HSE06 on r2SCAN geometries gives a Ga atom (neighbours O at 1.89, 1.89, 1.93, 2.00 and 2.11 Å; nearest metal Ga at 2.99 Å; 2.66 Å from the defect) at interstitial H (charge 0; as H on metal; nearest metals Zn at 1.8 Å, Ga at 2.6 Å, Ga at 2.7 Å, Ga at 2.9 Å and Zn at 3.1 Å) in amorphous In-Ga-Zn-O (In:Ga:Zn = 2:3:1) (remark: a learned potential made the glass; this form is never the stable one in HSE06) a net s spin on the atom (in its PAW sphere) of -0.002 electrons, a net p spin on the atom (in its PAW sphere) of -0.002 electrons and a net d spin on the atom (in its PAW sphere) of 0.000 electrons. hybrid DFT (HSE06) predicts that wurtzite GaN with O on 6.25% of the anion sites and compensating vacancies on 2.08% of the cation sites (stress-free, Ga47N45O3 cell) (remark: not checked against measurements) has a lattice constant a of 3.186 Å and a lattice constant c of 5.171 Å. r2SCAN+rVV10 predicts that tricarbonyl(2,3-dimethylbutadiene)ruthenium adsorbed on a full inhibitor layer of acetylacetone (enol) (bound by Hacac → C5H7O2* + ½ H2; 3.4 per nm²), less one molecule per cell, on bare (100) face of TiN (lateral cell area: 1.78 nm²) (remark: not checked against measurements; its electronic state is in doubt) has a molecular adsorption energy (negative if bound) of -0.47 eV. B2GP-PLYP-D3(BJ)//ωB97X-D3(BJ) gives the gas-phase dissociative electron attachment e⁻ + PtI3 → PtI2⁻ + I (remark: not checked against measurements; includes a large, rough spin-orbit shift) a thermochemical threshold energy at 0 K of -1.86 eV. r2SCAN+rVV10 predicts that the etch step (*O)2ZrF2 + H2O(g) → (*O)ZrF2(OH)···*OH (H2O adding across the Zr-O back bond; once the site has reacted with 1 HF; Zr in place of the reacting Si atom; the site also has a dative bond to *OH) on (101) surface of α-cristobalite SiO<sub>2</sub> with a single-silanol density of 4.9 nm⁻² (periodic slab with a lateral area of 1.63 nm²) (remark: charges from the smooth valence density) has a Bader charge of the reacting Zr atom at the transition state of 2.77 e and a Bader charge of the reacting H atom at the transition state of 0.66 e. B2GP-PLYP-D3(BJ)//ωB97X-D3(BJ) gives the gas-phase dissociative electron attachment e⁻ + SeCl(SMe) → Se(SMe)⁻ + Cl (remark: not checked against measurements) a thermochemical threshold energy at 0 K of 0.52 eV. DFT (r2SCAN) predicts that β-Ga2O3 (C2/m) with Sb on 2.5% of the Ga sites (9.5×10²⁰ cm⁻³) (periodic array of neutral dopants, site beside 6 O, at the undoped r2SCAN lattice, site symmetry m, no spin-orbit coupling) (remark: not checked against measurements; the conduction band edge is ill-defined) has a shift on doping of the lowest level into which the conduction band edge splits of -0.926 eV, a spectral weight of the lowest level into which the conduction band edge splits of 40 %, a shift on doping of the second-lowest level into which the conduction band edge splits of 0.429 eV and a spectral weight of the second-lowest level into which the conduction band edge splits of 59 %. DFT (r2SCAN) gives an O atom (bonded to 1 Ga and 2 Zn; 2.93 Å from the defect) at an O vacancy holding one H (charge -1; as H on metal; the missing O was bonded to 2 Ga and 1 Zn; nearest metals In at 1.8 Å, Zn at 2.1 Å, Ga at 2.7 Å, In at 3.0 Å and Ga at 3.1 Å) in amorphous In-Ga-Zn-O (In:Ga:Zn = 1:1:2) (remark: not checked against measurements; a learned potential made the glass; it may ionize in a larger cell; metals trap two of the electrons, and in HSE06 such forms are almost never as stable as charge +1; without the cell's charged background, about 0.2 eV higher per unit of positive charge; with the core hole its sign may differ) an initial-state O 1s binding-energy shift (relative to its element's mean in the defect-free film) of -0.34 eV and an initial-state O 1s binding-energy shift (relative to the same atom without the defect) of 0.17 eV. r2SCAN+rVV10 predicts that the reaction Si-O + H2O → Si-OH + H-O of one molecule with one Si-O bond in non-crystalline HfSiO<sub>4</sub> (local environment of one typical 1.61 Å bond: 4 O around the attacked Si, 1 Si and 2 Hf around the leaving O, whose remaining bonds make 96° and 159° with that bond) (remark: barely checked against measurements; a learned potential made the glass; other bonds change too; probably about 0.2 eV too low, to judge by coupled cluster on molecules; the search is unsure in glasses with a metal; the attacked bond doesn't fully break) has a transition-state energy (relative to the free gas and the empty glass) of 1.14 eV. hybrid DFT (HSE06) gives Ta on Cd's site in wurtzite CdS [P63mc] (with the pure elements as reservoirs) (remark: a hybrid suits this metal reservoir poorly; not checked against measurements) a formation energy with Fermi level in mid gap of 0.53 eV, a most stable charge with Fermi level in mid gap of 2 e, a formation energy with Fermi level at valence band top (charge +3) of -2.67 eV, a formation energy with Fermi level at valence band top (charge +2) of -1.70 eV and a formation energy with Fermi level at valence band top (charge +1) of -0.23 eV. HSE06 ΔSCF gives a Si atom (bonded to 3 Si at 2.34 to 2.37 Å; 0.0 Å from the defect's centre; 0.4 Å into the Si from the interface) at a Si dangling bond (backed by three Si, a centre of the Pb family) (charge -1; 0.4 Å into the Si from the interface) in a stack of nitrided SiO<sub>2</sub> layer on (110)-oriented Si (remark: atoms' shifts narrowly missed their lab check; one small model of the interface; the frozen core made Si's shifts 12% too large in test molecules) a core-level Si 2p binding-energy shift (relative to the mean line inside the Si without the defect) of -1.60 eV. ωB97M-V//ωB97X-D3(BJ) predicts that the gas-phase dissociation Rh(thd)(CO) → Rh(thd) + CO (thd: 2,2,6,6-tetramethyl-3,5-heptanedionato) (remark: not checked against measurements; far from the other functionals; a ground state's spin is unsure; spin-contaminated) has a bond dissociation energy at 0 K of 2.03 eV. B2GP-PLYP-D3(BJ)//ωB97X-D3(BJ) gives the gas-phase dissociation Si(O)MeCl → Si(O)Me + Cl (remark: not checked against measurements) a bond dissociation energy at 0 K of 4.50 eV. harmonic transition-state theory on RPBE//rev-vdW-DF2 gives Si<sub>2</sub>H<sub>6</sub>(ads) → SiH<sub>3</sub>SiH<sub>2</sub>(ads) + H(ads) on Rh(111) at a Si precoverage of 9.9 nm⁻² (simulation cell of 1.01 nm² in the surface plane) a log10 of the backward rate constant in s⁻¹ (300 °C, per site at unit coverages) of 2.5 and a log10 of the reaction probability per collision from the gas (300 °C) of -7.1. LAK on r2SCAN geometries gives InP (F-43m) at a substitutional S doping level of 7.3×10²⁰ cm⁻³ (P-site dopant fraction x = 3.7%) (periodic impurity array (q = 0), undoped r2SCAN+rVV10 latt. params., w/o SOC) (remark: the same calculation in HSE06 missed its lab check; the Fermi level is uncertain; the sampled k-points may miss some valleys) a Fermi level above the valence band edge of 2.431 eV and a rise of the absorption edge of 0.916 eV. r2SCAN-D4/SMD//B3LYP-D4 gives the aqueous cleavage of the Si-N bond of Si(NHSiH3)3-NH2 (a cluster model of silicon nitride) by HF with H3PO4 (3 further explicit waters, etchant at 1 mol/L, its parts already together, associative path) (remark: this method missed its lab check; ωB97M-V's Si-N barriers are far below those from measured etch rates) a Gibbs energy barrier at 25 °C (largest rise from the reactants or any minimum reached first, even off the path) of 68.1 kJ/mol and a log10 of the Eyring rate per bond in s⁻¹ (25 °C, 1 mol/L of preassociated etchant) of 0.9. PBE0-D3(BJ)//ωB97X-D3(BJ) gives dissociative ionization of gas-phase SeHBr by electron impact to give SeH⁺ + Br + 2e⁻ (remark: not checked against measurements) a thermochemical threshold energy at 0 K of 11.94 eV. r2SCAN+rVV10 predicts that Hf(OMe)4 adsorbed on amorphous Al2O3 with 7.2 OH per nm² (molecular adsorption, coverage 0.90 nm⁻²) (remark: partly dissociated, with a bond stretched by over 18%; one small patch, and a learned potential made the glass; the surface is metastable, as it has a lower form; a bond of the surface opens) has a net Bader charge on the adsorbate of -0.21 e and a vacuum level shift on adsorption of -0.35 eV. DFT (r2SCAN) gives the N_O defect in melt-quenched amorphous InGaZnO<sub>4</sub> (quench rate: 3 K/ps) (O site with Zn–O = 1.99 Å and In–O = 2.03, 2.05 Å before defect formation, E<sub>F</sub> = E<sub>CBM</sub>, chemical potentials from ½N<sub>2</sub> and ½O<sub>2</sub>) (remark: a learned potential made the glass; not checked against measurements, and a related check on crystals missed; a single hole may be bound too weakly; one site in one model) a formation energy (charge 0) of 4.60 eV. harmonic transition-state theory on RPBE//rev-vdW-DF2 predicts that *Ta(CH<sub>3</sub>)<sub>2</sub> → *Ta(CH<sub>3</sub>) + *CH<sub>3</sub> on the Al-terminated (110) facet of Al<sub>3</sub>Ta (remark: the saddle has no imaginary mode on a rigid slab) has a log10 of the forward rate constant in s⁻¹ (200 °C) of 3.5, a log10 of the forward rate constant in s⁻¹ (300 °C) of 5.1, a log10 of the forward rate constant in s⁻¹ (400 °C) of 6.2 and a log10 of the backward rate constant in s⁻¹ (300 °C, per site at unit coverages) of 8.7. RPBE//rev-vdW-DF2 gives SiHN(CH<sub>3</sub>)<sub>2</sub>* ⟶ SiN(CH<sub>3</sub>)<sub>2</sub>* + H* at the Si-terminated (011) facet of PtSi (lattice constants b < a < c) an activation barrier from the adsorbed reactant of 0.57 eV. DFT (PBEsol) gives the open step edge parallel to [11-2] between (111) terraces of Ir [Fm-3m] (8-fold coordinated Ir atom (neighbors within 3.25 Å) on the stepped (243) surface with 8.1 Å wide terraces and unreconstructed single-layer steps) an outward displacement from the bulk site (normal to the vicinal surface) of -0.11 Å, a mean change in its bond lengths from the bulk of -1.6 % and a centre of its occupied d states (relative to the Fermi level) of -3.10 eV. r2SCAN+rVV10 gives planar-constrained hexagonal h-GaN with 8.33% of the cations replaced by Mg and 8.33% by Hf (fully relaxed, single Ga<sub>40</sub>Mg<sub>4</sub>Hf<sub>4</sub>N<sub>48</sub> SQS) a mean Bader charge of Ga of 1.69 e, a mean Bader charge of Mg of 1.71 e, a mean Bader charge of Hf of 2.37 e and a mean Bader charge of N of -1.75 e. DFT (r2SCAN) gives CoSi<sub>2</sub> (fluorite, C1), Σ11 (113)[1-10] symmetric tilt GB, Cu on Co site (1 solute atom per 0.94 nm²) (remark: not checked against measurements; the host has moments that may be an artifact; the fracture surfaces are metastable) a Rice-Wang change in the work of separation per solute atom (negative if embrittling) (solute left where the cleavage finds it) of -0.56 eV, a change in the work of separation per area (solute left where the cleavage finds it) of -0.10 J/m² and a free-surface segregation energy from a substitutional site in bulk CoSi2 (negative if bound) (solute left where the cleavage finds it) of -0.57 eV. ωB97M-V without VV10//ωB97X-D3(BJ) gives gaseous V(vinyl)Cl3 (name: trichloro(vinyl)vanadium) a dipole moment of 2.25 D. DFT (PBEsol) gives Al/Nb co-substituted Sr<sub>3</sub>Ti<sub>2</sub>O<sub>7</sub> (Ruddlesden-Popper phase, 1 Al and 1 Nb replacing Ti in 2 f.u.) (lowest arrangement found, stress-free, space group Amm2, the ideal Ruddlesden-Popper cell's axes a ≤ b, single domain at 0 K and fixed strain) (remark: the same calculation in r2SCAN+rVV10 missed its lab check) a permittivity between fields of ±1 MV/cm (along b) of 64.3, a polarization induced by 1 MV/cm (along b) of 5.60 μC/cm² and an energy density stored at 1 MV/cm (along b) of 2.69 J/cm³. DFT (r2SCAN) gives substitutional Cl on the O site in amorphous In-Zn-O (In:Zn = 1:2) (on a fourfold-coordinated O site with Zn (2.02, 2.04 Å) and In (2.09, 2.16 Å) neighbors in the defect-free host) (remark: a learned potential made the glass; not checked against measurements; one site in one model; in a larger cell the conduction band may take its electrons) a transition level below conduction band (+1/-1) of -1.41 eV. HSE06 on r2SCAN geometries predicts that an In atom (bonded to 5 O; 2.87 Å from the defect) at an O vacancy holding one H (charge -1; as H on metal; the missing O was bonded to 2 In and 1 Ga; nearest metals In at 1.4 Å, In at 1.9 Å, Ga at 2.2 Å, In at 3.4 Å and In at 3.4 Å) in amorphous InGaO_x (In/Ga = 2/1) (remark: such values missed their lab check, which had only other elements; a learned potential made the glass; metals trap two of the electrons, and in HSE06 such forms are almost never as stable as charge +1) has a quadrupole coupling C_Q of ¹¹⁵In of 304 MHz. PBE0-D3(BJ)//ωB97X-D3(BJ) gives the gas-phase dissociative ionization e⁻ + GaMe(NH3) → Ga(NH3)⁺ + CH3 + 2 e⁻ (remark: not checked against measurements) a thermochemical threshold energy at 0 K of 7.55 eV. r2SCAN+rVV10 predicts that rutile TiO2 with 2 Al for Ti and 2 interstitial Li in 8 formula units (lowest arrangement found, stress-free, space group C2, the ideal rutile cell's axes a ≤ b) (remark: this method missed its lab check; undoped rutile TiO2 comes out much too soft) has a soft-mode frequency along a of 210 cm-1, a soft-mode frequency along b of 210 cm-1, a soft-mode frequency along c of 167 cm-1, a soft-mode share of the ionic permittivity along a of 0.38, a soft-mode share of the ionic permittivity along b of 0.27 and a soft-mode share of the ionic permittivity along c of 0.31. r2SCAN+rVV10//rev-vdW-DF2 predicts that Al(CH3)2Cp adsorbed on Al/Ni-terminated NiAl(110) (remark: the same calculation in rev-vdW-DF2 missed its lab check) has a formation energy (against Al(CH3)2Cp(g)) of -1.64 eV and a formation energy (against Al(s), CH4(g) and H2(g)) of 6.25 eV. rev-vdW-DF2//r2SCAN+rVV10 gives HNMe2 adsorbed on bare MgO(100) (molecular adsorption, coverage 0.71 nm⁻²) an adsorption energy (negative if bound) of -0.72 eV.